Computed values

HSE06 with spin–orbit coupling gives valence-band holes in Ga₂TeS₂ [I4₁md, #109] a thermoelectric power at 600 K and a carrier density of 1e+18 cm⁻³ of 724 μV K⁻¹, a thermoelectric power at 600 K and a carrier density of 1e+19 cm⁻³ of 526 μV K⁻¹, a thermoelectric power at 600 K and a carrier density of 1e+20 cm⁻³ of 335 μV K⁻¹ and a thermoelectric power at 600 K and a carrier density of 1e+21 cm⁻³ of 165 μV K⁻¹.